Simulation summary

compound & case & method & remark & log10 of the rate constant from the adsorbed state in s⁻¹ at 250 °C \\
\hline
amorphous HfO2 with 6.7 OH/nm² & reaction HfCl4 → HfCl3* + Cl* at a full inhibitor layer of methanethiol (bound by MeSH + OH* → CH3S* + H2O; 3.3 per nm²), 1.19 nm² periodic slab, gas held at 10 Pa & transition-state theory on ωB97M-V//r²SCAN+rVV10 & not checked against measurements; from a constrained structure, not a true saddle; one patch of a glass that a learned potential made; the constraint may raise the top; with estimated vibrations & 4.9 \\